Computed values

Calculations on one triplet O2 molecule in amorphous silicon oxycarbide with 9% C and no H (modelled as Si42C10O64) (at one cell's bottleneck, in a ring of 9 Si and 9 O atoms, centred 2.45 Å from the nearest atom of the undisturbed glass, closest contact O to O 2.53 Å) with rev-vdW-DF2 on r2SCAN+rVV10 geometries (remark: not checked against measurements; the glass is a bond-switching model; the search can miss sites where the gas takes an electron or reacts) yield a barrier to permeation (highest point of the easiest path through the glass, relative to the free gas) of 0.25 eV and a barrier to diffusion (highest point of the easiest path through the glass, relative to the lowest site) of 0.49 eV.

Calculations on one He atom in amorphous hydrogenated silicon nitride (SiN:H) with 20 atomic percent hydrogen (simulation cell Si44N62H26) (in a ring of 9 Si and 9 N atoms at the bottleneck of a single cell, with a closest contact of 1.73 Å (He–H), centered 1.5 Å from the nearest atom in the unperturbed amorphous structure) with r2SCAN+rVV10 (remark: not checked against measurements; the glass is a bond-switching model) yield a barrier to permeation (highest point of the easiest path through the glass, relative to the free gas) of 0.46 eV, a barrier to diffusion (highest point of the easiest path through the glass, relative to the lowest site) of 0.44 eV and a zero-point correction to the barrier to permeation of 0.06 eV.